Computed values

compound & symmetry & system & theory & result \\
\hline
K3Cu3P2 & R-3m, rhombohedral & under 1 GPa & PBEsol & lowest zone-centre optic mode frequency (negative when imaginary) 88.33 cm⁻¹ \\
IrRh2Al3 & Cmmm & - & PBEsol & lowest zone-centre optic mode frequency (negative when imaginary) 120.7 cm⁻¹; electron-phonon coupling constant λ 0.113; average distance an electron travels between collisions at room temperature 56.83 nm \\
Nb2Co & I4/mcm, tetragonal & biaxial ε_∥ = +3%, (110) plane & PBEsol & lowest zone-centre optic mode frequency (negative when imaginary) 126.5 cm⁻¹ \\
TiNiCuAl & F-43m & at 12 GPa & PBEsol & lowest zone-centre optic mode frequency (negative when imaginary) 156.9 cm⁻¹ \\
Ti3Co2Cu & P4/mmm, tetragonal & biaxial ε_∥ = -3%, (001) plane & EAM (force field) & lowest zone-centre optic mode frequency (negative when imaginary) 123.3 cm⁻¹ \\
Ti4C3N & P4/mmm, tetragonal & - & PET-MAD-S 1.6 (machine-learned potential) & lowest zone-centre optic mode frequency (negative when imaginary) 188.2 cm⁻¹ \\
SrAu2O2 & I41/amd, tetragonal & - & PBEsol & lowest zone-centre optic mode frequency (negative when imaginary) -90.25 cm⁻¹ \\
HfTiGe2O8 & Cmmm & - & r2SCAN & lowest zone-centre optic mode frequency (negative when imaginary) 102.3 cm⁻¹ \\
Sc3Ni2Hg & P4/mmm, tetragonal & - & r2SCAN & lowest zone-centre optic mode frequency (negative when imaginary) 66.76 cm⁻¹ \\
VMnFeSn & F-43m, cubic & - & PET-OMat-S (machine-learned potential) & lowest zone-centre optic mode frequency (negative when imaginary) 157.2 cm⁻¹ \\
ordered Hg0.25Zn0.75Se & P-43m, cubic & - & HSE06 & lowest zone-centre optic mode frequency (negative when imaginary) 41.52 cm⁻¹ \\
AuF3 & P6322 & - & MACE-MPA-0 (machine-learned potential) & lowest zone-centre optic mode frequency (negative when imaginary) -135.4 cm⁻¹ \\
BaSrZnMoO6 & F-43m & - & PBEsol & lowest zone-centre optic mode frequency (negative when imaginary) -95.14 cm⁻¹; direction-averaged optical dielectric constant 5.354; direction-averaged n(0) 2.314; birefringence (n_e − n_o) 0.000 \\
InGaTe3 & Cmc21, orthorhombic & - & rVV10 & lowest zone-centre optic mode frequency (negative when imaginary) 21.92 cm⁻¹ \\
CoSi & Immm & +2.25% shear strain between [010] and [001] & r2SCAN & lowest zone-centre optic mode frequency (negative when imaginary) 184.7 cm⁻¹ \\
ZrNi2Al & P63/mmc, hexagonal & - & PBEsol & lowest zone-centre optic mode frequency (negative when imaginary) 122.6 cm⁻¹; 300 K lattice-scattering resistivity in the basal plane 20.64 μΩ cm; phonon-limited resistivity along the c axis at room temperature 24.77 μΩ cm; electron-phonon coupling constant λ 0.444; average distance an electron travels between collisions at room temperature 5.024 nm \\